- InGaZnO$_4$ quenched into the amorphous state at 3 K ps⁻¹, O atom (bonded to 1 In and 2 Ga at 1.86 to 2.11 Å), non-defective cell, melt-quench realization 3: r2SCAN with semicore states (remark: such values missed their lab check; a learned potential made the glass) C_Q(¹⁷O) 4.86 MHz